First-principles data

a free-standing (001) film of 6 cation layers cut from polar orthorhombic (Pca21) HfO2, polar axis c, 1×2 cell, with 1 × (O²⁻ added on the positive face and O²⁻ taken off on the negative face) per 52 Å² cell
functional: one-shot HSE06 on r2SCAN+rVV10 orbitals and geometries
remark: this method missed its lab check; the k-mesh can miss a band edge
ionization energy from the bulk VBM at the positive polar surface: 8.39 eV
ionization energy from the bulk VBM at the negative polar surface: 8.91 eV

a free-standing (001) film of 6 cation layers cut from monoclinic (P21/c) ZrO2, with 2 HCl taken up on each face per 27 Å² cell
functional: HSE06 on r2SCAN+rVV10 geometries
remark: not checked against measurements; sensitive to the arrangement of H; the k-mesh can miss a band edge
VBM depth below the mean vacuum level of the two faces: 8.76 eV
Eea averaged over the two sides: 4.37 eV
theoretical Eg (counting any surface states): 4.39 eV

free-standing (110) slab of monoclinic (P21/c) Hf0.5Zr0.5O2 with 8 cation layers, Hf and Zr ordered on alternate planes, bare slab biaxially strained by -1.5%
functional: HSE06 on r2SCAN+rVV10 geometries
remark: this method missed its lab check; the k-mesh can miss a band edge
IP (bulk VBM, higher-vacuum-level side): 6.93 eV
ionization energy from the bulk VBM at the surface with the lower vacuum level: 6.90 eV